Computed values

Cl2Se2Th (C2/m, No. 12), -3% (001) biaxial strain; MACE-MPA-0+D3(BJ) (machine-learned potential) (remark: without LO-TO splitting); top zone-centre optical mode: 264 cm-1